First-principles data

According to r²SCAN, Ca₂MgZn₃Si₄ (P4̄m2, no. 115) has an electrons per atom (filled shells, Zn 3d) of 9.9, a band centre from the Fermi level (filled shells, Zn 3d) of -8.00 eV, an electrons per atom (filled shells, Si 3p) of 3.9 and a band centre from the Fermi level (filled shells, Si 3p) of -3.06 eV.
At the r²SCAN level, In₂HfO₅ (Pnma, no. 62) shows an electrons per atom (filled shells, O 2p) of 4.9 and a band centre from the valence band top (filled shells, O 2p) of -1.89 eV.
At the r²SCAN level, CsNa₃U₄Mo₂O₂₀ (P1̄, no. 2) shows an electrons per atom (filled shells, Cs 5p) of 6.0, a band centre from the valence band top (filled shells, Cs 5p) of -6.70 eV, an electrons per atom (filled shells, U 6d) of 1.7, a band centre from the valence band top (filled shells, U 6d) of -3.52 eV, an electrons per atom (filled shells, U 5f) of 2.5 and a band centre from the valence band top (filled shells, U 5f) of -1.99 eV.
At the r2SCAN+rVV10 level, Rb₆Au₂I₃Cl (C2/m, no. 12) shows an electrons per atom (filled shells, Rb 4p) of 6.0, a band centre from the valence band top (filled shells, Rb 4p) of -9.74 eV, an electrons per atom (filled shells, Au 5d) of 10, a band centre from the valence band top (filled shells, Au 5d) of -1.03 eV, an electrons per atom (filled shells, I 5p) of 5.7 and a band centre from the valence band top (filled shells, I 5p) of -0.82 eV.